Q: What does HSE06 + one-dimensional multiphonon theory give for a pair made of a native O interstitial and Al substituting for Zn in IGZO (InGaZnO₄) [P2/m] (ordered cation arrangement, net magnetization 1 μB (q = 0), 0 μB (q = -1)) (remark: one charge is never the lowest (negative U); depends on where the coupling is taken; such values missed their lab check badly, and real capture can be far faster)?
A: The direct multiphonon capture cross-section at 300 K (electron capture at charge 0) is 7.9e-17 cm², the direct multiphonon capture cross-section at 150 K (electron capture at charge 0) is 5.5e-17 cm², the direct multiphonon capture cross-section at 450 K (electron capture at charge 0) is 8.7e-17 cm², the direct multiphonon capture coefficient at 300 K (electron capture at charge 0) is 1.8e-09 cm³/s and the activation energy of the capture cross-section near 300 K (electron capture at charge 0) is 0.01 eV.

Task: estimate the ωB97M-V/SMD//B3LYP-D4 with 12 explicit outer waters result for the reaction [Sr(C₄H₄O₆)(H₂O)₆](aq) ⇌ [Sr(C₄H₄O₆)(OH)(H₂O)₅]⁻(aq) + H⁺(aq) (ligand, in any protonation state: L-tartrate) (remark: this method missed its lab check; the method's mean absolute error on like measurements is 1.6 log units).
Answer: pKa at 25 °C 12.2 and standard Gibbs energy of reaction at 25 °C 69.9 kJ/mol

Task: estimate the optB86b-vdW on r²SCAN geometries result for In migration by the vacancy mechanism in TiC [Fm-3m] (on C's site, paired with a vacancy of C) (remark: not checked against measurements).
Answer: solute-vacancy binding energy (positive if they attract) 0.12 eV

Task: estimate the ωB97M-V//r²SCAN+rVV10 result for the reaction O-Ni(C5H5)* + NH3 → O-Ni(NH2)* + CpH (co-reactant's ligand exchange; following O-H* + NiCp2 → O-Ni(C5H5)* + CpH; the grafted Ni is bonded to one O of the surface) on SiO₂(101) surface (α-cristobalite) bearing 4.9 OH/nm² as single silanols (1.63 nm² surface cell) (remark: not checked against measurements).
Answer: adsorption energy before reaction (negative if bound) -1.05 eV, reaction energy (from the separated reactants to the separated products) 1.31 eV, reaction energy (from the separated reactants to the separated products, at the best site found) 1.08 eV, reaction energy (from the separated reactants to the adsorbed products, before desorption) 0.64 eV and desorption energy of the gaseous product 0.67 eV

Task: estimate the DFT (r2SCAN) result for a Ga atom (bonded to 5 O; 3.60 Å from the defect) at an O vacancy (charge 0; the missing O was bonded to 2 In and 2 Ga; nearest metals Ga at 1.6 Å, Ga at 1.7 Å, In at 2.6 Å, In at 2.8 Å and Ga at 3.4 Å) in amorphous In-Ga oxide (In:Ga = 2:1) (remark: such values missed their lab check; a learned potential made the glass; includes a lasting rearrangement of the glass).
Answer: quadrupole coupling C_Q of ⁷¹Ga 14.7 MHz and field-gradient asymmetry η 0.69

Q: What does r²SCAN+rVV10 give for OH adsorbed on the clean Ag(111) surface (molecularly adsorbed at 0.87 per nm²)?
A: The deformation energy of the surface is 0.13 eV, the deformation energy of the adsorbate is 0.01 eV, the interaction energy of the deformed adsorbate and surface is -2.84 eV, the nonlocal dispersion term of the adsorption energy is -0.13 eV, the zero-point energy change on adsorption is 0.11 eV and the highest harmonic wavenumber of the adsorbate is 3802 cm-1.

Task: estimate the r²SCAN ΔSCF result for an In atom (with a share of the trapped electrons; neighbours O at 2.11, 2.15, 2.17 and 2.32 Å; nearest metal Ga at 2.62 Å; 2.23 Å from the defect) at an O vacancy (charge 0; the missing O was bonded to 2 In and 2 Ga; nearest metals Ga at 1.0 Å, Ga at 2.2 Å, In at 2.2 Å, In at 2.8 Å and Ga at 3.2 Å) in amorphous In-Ga oxide (In:Ga = 1:5) (remark: not checked against measurements; a learned potential made the glass).
Answer: core-level In 3d binding-energy shift (relative to its element's mean in the defect-free film) -0.59 eV

Task: estimate the HSE06-D3//r²SCAN+rVV10 result for H₂O₂/wz-ZnO(10-10) (clean) (molecularly adsorbed at 0.75 per nm²).
Answer: adsorption energy (negative if bound) -1.41 eV

Q: What does DFT (r2SCAN) give for an In atom (neighbours O at 2.10, 2.10 and 2.12 Å; H at 1.87 and 1.89 Å; nearest metal In at 3.15 Å; 1.7 Å from the defect) at an O vacancy holding two H (charge 0; as two H on metals; the missing O was bonded to 4 In; nearest metals In at 1.7 Å, In at 2.4 Å, In at 2.4 Å, In at 2.8 Å and Zn at 3.7 Å) in indium zinc oxide (amorphous, 2 In per 1 Zn) (remark: such values missed their lab check, which had only other elements; a learned potential made the glass; includes a lasting rearrangement of the glass)?
A: The quadrupole coupling C_Q of ¹¹⁵In is -111 MHz and the field-gradient asymmetry η is 0.59.

Task: estimate the DD-PBE0 on HSE06 geometries result for a pair made of a Li interstitial defect and Sc substituting for Hf in monoclinic hafnium oxide (charge +1, spin 1/2, about C1 symmetry, nucleus: Li with 5 O at 1.83 to 2.14 Å, 1 Sc at 2.43 Å and 2 Hf at 2.66 to 2.81 Å, part of the defect, 2.14 Å from the atom with the most spin).
Answer: isotropic ⁷Li hyperfine coupling a -3.61 MHz, axial ⁷Li hyperfine coupling b (A∥ = a + 2b) 2.09 MHz, quadrupole coupling eQVzz/h of ⁷Li 0.21 MHz and net spin on the atom (in its Voronoi cell) -0.004 electrons

Task: estimate the RPBE on r²SCAN geometries result for one impact of a neutral 15 eV Ar atom on reconstructed, unterminated β-Si₃N₄(0001) slab (incident along the normal, aimed at a point 0.1 Å from the highest Si atom, on a line that passes 0.10 Å from Si 0.6 Å below the top and 1.66 Å from N at the top, slab at 0 K, at the moment of the greatest force on the projectile) (remark: not checked against measurements; one trajectory, not a mean).
Answer: potential energy (relative to the slab at rest and the projectile far away) 9.84 eV

Task: estimate the DFT (r2SCAN) result for Pd substituting for Ga in Al₇GaN₈ [Cm] (ordered alloy).
Answer: Bader charge of the Pd atom (defect charge +2) 0.98 e, Bader charge of the Pd atom (defect charge +1) 0.86 e, Bader charge of the Pd atom (defect charge 0) 0.74 e, Bader charge of the Pd atom (defect charge -1) 0.54 e, Bader charge of the Pd atom (defect charge -2) 0.16 e and Bader charge of the Pd atom (defect charge -3) -0.29 e

Task: estimate the HSE06 ΔSCF on r²SCAN geometries result for a Ga atom (neighbours O at 1.85, 1.86 and 1.93 Å; H at 1.57 Å; nearest metal Zn at 3.02 Å; 1.57 Å from the defect) at an O vacancy holding two H (charge 0; as two H on metals; the missing O was bonded to 1 Ga and 3 Zn; nearest metals Ga at 1.7 Å, Zn at 2.2 Å, Zn at 2.4 Å, Zn at 2.5 Å and Zn at 3.3 Å) in gallium zinc oxide (amorphous, 1 Ga per 2 Zn) (remark: not checked against measurements; a learned potential made the glass; includes a lasting rearrangement of the glass).
Answer: core-level Ga 2p binding-energy shift (relative to its element's mean in the defect-free film) 0.04 eV

Task: estimate the rev-vdW-DF2 result for Rh(CH2CHCH2)3 adsorbed on Rh(211) precovered with 11.2 H per nm² (1.78 nm² cell) (remark: this method missed its lab check on clean surfaces).
Answer: adsorption energy (negative if bound) -2.52 eV

Q: What does DFT (r2SCAN) give for an As dangling bond (backed by one As, one Ga and one In) with added S near the interface of Al₂O₃ on As-terminated In₀.₅Ga₀.₅As(001) (0.9 Å below the upper Al₂O₃/As-terminated In₀.₅Ga₀.₅As(001) interface (interface 1), in the In₀.₅Ga₀.₅As) (remark: one site in one model; shallow levels aren't counted; a lower structure may be missing; the passivant also bonds to other atoms)?
A: The stable charge across the gap of In0.5Ga0.5As is -1 e.

Task: estimate the r²SCAN+rVV10//rev-vdW-DF2 result for C₂H₅(ads) on RuAl(110) with Al/Ru termination (remark: the same calculation in rev-vdW-DF2 missed its lab check; the slab's lower magnetic state isn't used).
Answer: formation energy (against CH4(g) and H2(g)) 0.74 eV